Calculated properties

Crystal & Space group & Case & Method & Shortest bond length of Sc at the dislocation core [Å] & Löwdin atomic charge of Sc at the dislocation core [e] & Distance of the lowest-energy site from the dislocation core centre [Å] & Excess Voronoi volume of its most stable site in the clean dislocation core [%] \\
\hline
Mo & Im-3m & Sc on Mo's site at the 1/2⟨111⟩ screw dislocation, Burgers vector 1/2⟨111⟩, line along ⟨111⟩, one defect per 8.1 Å of line & DFT (PBEsol) & 2.69 & 0.16 & 1.6 & 3.3 \\